| compound | symmetry | method | result |
|---|---|---|---|
| calcite-type GaBO₃ | - | PBEsol | calculated bandgap 4.16 eV |
| tantalum hafnium carbide (TaHfC₂) | C2/m | PET-MAD-S 1.6 (machine-learned potential) | lowest zone-centre optic mode frequency (negative when imaginary) 87.15 cm-1 |